formula	space group	case	theory	remark	distance from the Cl atom to its nearest neighbour, Zn (charge +1) [Å]
Zn4SeS3	P-43m	interstitial Cl, an ordered alloy	DD-RSH-CAM	the guest may have taken a host atom's site	2.36